DFT results

## In3AlAs2P2 [Cm], 2/2 SL
GGA-PBEsol results
mean bond length at the As site for 4-fold coordination: 2.595 Å
mean bond length at the P site for 4-fold coordination: 2.498 Å

## Ga3AlP2As2 [Cm]
r2SCAN meta-GGA results
mean bond length at the As site for 4-fold coordination: 2.436 Å